When NiPdGe2 in Pmn21, orthorhombic (+3% uniaxial deformation along [001]) is calculated with DFT (PBEsol), the average volume per atom is 14.7 Å³/atom.
We ran DFT (PBEsol) on cubic perovskite barium metatitanate (remark: doubtful: it includes the strain energy of another functional's geometry) and found that its energy difference ΔE with respect to the P4mm phase is 1.14 meV/atom.
We ran PET-OMat-S (machine-learned potential) on AlB2-type HfB2 in P6/mmm (+3% uniaxial strain along [0001], other dimensions held) and found that its elastic strain energy is 11.31 meV/atom and its uniaxial stress σ (positive in tension) is 11.69 GPa.
When WTiZrSi6 in P2, monoclinic (+0.75% equibiaxial strain in (001)) is calculated with DFT (PBEsol), the calculated energy gap is 0.00 eV.
We ran DFT (PBE) on MnCo in R-3m (+1% uniaxial strain along [11-20]) and found that its density of states N(E) averaged over approximately E_F ± 0.4 eV is 1.639 states/eV per atom, its spin polarization near the Fermi level is 4.90 %, its maximum atom-resolved spin moment is 0.573 Bohr magnetons, its elastic strain energy is 1.130 meV/atom and its uniaxial stress σ (positive in tension) is 3.533 GPa.
When AlBP2 in P-3m1, trigonal is calculated with r2SCAN+rVV10, the density of states N(E) averaged over approximately E_F ± 0.2 eV is 0.256 states/eV per atom.
We ran GW (G0W0 from PBE) on ordered AlTe0.5Se0.25S0.25 in P3m1, trigonal and found that its calculated energy gap is 1.64 eV.
We ran DFT (PBE) on ordered In0.5Ga0.5P0.5As0.5 in R3m, rhombohedral (+2% equibiaxial strain in (0001)) and found that its relative change in the (0001) interplanar spacing is -0.932 %.